1. the gas-phase protolysis WO2Cl2 + (CH3)3CNH2 → WO2((CH3)3CNH)Cl + HCl: ωB97X-D3(BJ) length of the reacting W–Cl bond in the first reactant 2.25 Å, Mayer bond index for the W-Cl bond that reacts in the first reactant 1.09, Hirshfeld charge of W in the first reactant 0.78 e, H–N bond length (reacting bond, second reactant) 1.02 Å, Mayer bond order of the reacting H-N bond in the second reactant 0.99